Calculated properties

1. monolayer ZrSe2 on a polar monolayer of CuBiP2Se6, √3×√3 on 1×1 cells, rotated by 30°, the polar layer strained to fit, as the polar layer's dipole switches from away from ZrSe2 to toward it: optB86b-vdW (remark: not checked against measurements; sensitive to the choice of valence shells) change in energy -0.28 meV/Å²
2. monolayer GaSe-type AlSe on a polar monolayer of CuInP2Se6, √3×√3 on 1×1 cells, rotated by 30°, the polar layer strained to fit, as the polar layer's dipole switches from away from GaSe-type AlSe to toward it: HSE06-D3(BJ) on r2SCAN+rVV10 geometries (remark: not checked against measurements; probably too large, from the D3 term) change in energy -2.23 meV/Å²
3. ML SnSe2/ML Ga2Se3 vdW heterostructure (Ga2Se3 in the polar α-In2Se3 phase), 1×1 on 1×1 cells, the polar layer strained to fit, as the polar layer's dipole switches from away from SnSe2 to toward it: optB86b-vdW (remark: not checked against measurements; rough, as the gap is nearly or fully closed; sensitive to the choice of valence shells) change in energy 1.06 meV/Å²
4. ZrS2/CuGaP2Se6 heterostructure (monolayer on polar monolayer), √3×√3 on 1×1 cells, rotated by 30°, the polar layer strained to fit, as the polar layer's dipole switches from away from ZrS2 to toward it: HSE06-D3(BJ) on r2SCAN+rVV10 geometries (remark: not checked against measurements; probably too large, from the D3 term) change in energy -2.88 meV/Å²